Computed values

Q: What does PBEsol+U give for TaVIr2O8 (Immm)?
A: The DOS near EF (about ±0.4 eV) is 0.298 states/eV per atom, the spin polarization P close to the Fermi level is 4.31 % and the largest local spin magnetic moment μ_spin is 1.265 Bohr magnetons.

Q: What does HSE06 give for BaCaS₂ (R3̄m, #166) (biaxially strained by +1.6% in the (0001) plane)?
A: The average volume per atom is 28.3 Å^3/atom.

Q: What does r2SCAN give for ScGe₂ (Cmcm, #63) (+3.6% strain along the [001] axis, no transverse cell relaxation)?
A: The softest optical mode frequency at q = 0 (negative if unstable) is 78.43 cm^-1.

Q: What does rMGGAC give for CsLi2As (R-3m)?
A: The electron band mass is 0.34 m_e.

Task: estimate the MACE-MPA-0 (machine-learned potential) result for CaCoAlSi2 (I-4m2).
Answer: elastic stiffness constant C44 71.52 GPa, Hill-averaged Poisson ratio 0.266, longitudinal acoustic velocity (polycrystalline average) 7.178 km s⁻¹, transverse sound velocity vt of the polycrystalline aggregate 4.053 km s⁻¹ and Debye temperature (elastic) 529.3 K

Task: estimate the LDA result for La₄S₂TeSeH₄ (C2/m, #12) (under biaxial strain of +1.5% in the (010) plane, other dimensions fixed).
Answer: computed bandgap energy 1.81 eV

Task: estimate the r2SCAN result for Sc3TaN4 (Cmmm).
Answer: DOS near EF (about ±0.2 eV) 0.218 states/eV per atom

Task: estimate the MACE-MPA-0 (machine-learned potential) result for ScAsO₄ (Cmmm, #65).
Answer: E_f -2.28 eV per atom